Simulation summary

compound; symmetry; system; method; magnetization M [Bohr magnetons per atom]; expt.
manganese gallium nitride; #221; -; PBEsol; 0.56; -
MnScB3C; #55; -; PBE; 0.00; -
AlGa2GdO6; #146; +1.5% [0001] uniaxial strain; HSE06; 0.70; -
vanadium(III) oxybromide; -; 2D sheet, biaxial in-plane strain ε = +0.75%; HSE06; 0.67; -
RhMnNa2F7; #74; -; PBE+U; 0.00; -
Cu2FeGeS4; Fmm2; -; mBJ; 0.00; -
gamma′-Fe4C; #221; +3% biaxial strain in (001), no Poisson relaxation; PBE; 1.72; -
FeSe; P63/mmc; -; PBEsol; 0.90; -
ZrNiLi2O4; #12; -; PW91; 0.25; -
AgCrSeTe; R3m; -1.5% biaxial strain in the (0001) plane; PBEsol; 0.75; -
Mn12LaBe; #226; -; PBE; 0.00; -
rhombohedral BiFeO3; R3c; at 7.5 GPa; r2SCAN; 0.00; BiFeO3 (perovskite): saturation moment per atom = 0.01 μB (in a saturating field, 5 K, weak ferromagnetism of canted antiferromagnet, epitaxial film, SQUID magnetometry)